Computed values

formula, space group, functional, cohesive energy [eV/atom]
tetragonal C2 Ge1 Sn1, #115, AFQMC, 5.086
orthorhombic H1 Na1 Se1, #40, AFQMC, 2.723
orthorhombic As1 Li3, #71, AFQMC, 2.767
Sr2SCl2, C2/m, AFQMC, 4.470
orthorhombic Al2 Ga1 N1 P2, #44, AFQMC, 4.384
trigonal Br1 Sb1 Se1, #156, AFQMC, 2.699
trigonal H1 N1 Sr2, #164, AFQMC, 3.272
BiSbP2S2, P1, AFQMC, 3.128